DFT results

## Mg2Zn2H5F3 (space group Cm)
r2SCANh results
remark: doubtful: it includes the strain energy of another functional's geometry
energy relative to the composition-weighted average of MgZnF4 and MgZnH4 in their P-421m forms: 1.719 meV atom⁻¹

## monoclinic F7 H1 Mg2 Zn2 (space group Cm)
r2SCANh results
remark: doubtful: it includes the strain energy of another functional's geometry
energy relative to the composition-weighted average of MgZnF4 and MgZnH4 in their P-421m forms: -18.83 meV atom⁻¹